Calculated properties

| Compound | System | Method | Remark | Solute segregation energy at the as-cleaved fracture surface, no redistribution to more stable sites, relative to a substitutional site in bulk Ru (negative means attraction to the surface) [eV] |
|---|---|---|---|---|
| Hf at the Σ7 (21-30)[0001] symmetric tilt grain boundary in hcp Ru | one solute atom per 0.61 nm² | DFT (r2SCAN) | not checked against measurements; the host has moments that may be an artifact | -1.27 |